crystal; space group; system; functional; remark; result
orthorhombic CoCr5Mn3; Imm2; -; PBEsol; -; mean separation ⟨d⟩ between chromium and its 12 closest neighbors 2.535 Å
tetragonal Ir8Hf; I4/mmm; (110) face, 11.6 Å film; HSE06; -; density of states within about 0.2 eV of the Fermi energy 0.950 states/eV per atom
monoclinic Sc4AsTeSe3; Cm; -; r²SCAN; -; heat of formation -1.70 eV atom⁻¹
orthorhombic AlInO3; Pnma; (100) face, 10.5 Å film; HSE06; -; surface formation energy 1.48 J/m^2
rhombohedral TaYN2; R-3m; -; PBEsol; -; "elastic modulus C13 179.9 GPa; elastic modulus C33 431.2 GPa; elastic modulus C44 191.0 GPa; Hill-averaged Poisson ratio 0.254; polycrystalline longitudinal sound velocity 6.647 km/s; speed of sound (shear waves, polycrystal) 3.815 km/s"
SnGe5SSe5; Pm; -; PBEsol; doubtful: it relaxed to a cell whose proportions differ from the given one's by over 8%; calculated highest occupied to lowest unoccupied eigenvalue gap 0.061 eV
monoclinic SnAg5; C2/m; -; r²SCAN; -; atomic volume 18.3 A^3/atom
rhombohedral Bi3Se4; R-3m; Zr incorporated on the Bi sublattice (ZrBi) (site 2 of 2), 1 in 12; BEEF-vdW; doubtful: it includes the strain energy of another functional's geometry; substitutional energy -1.35 eV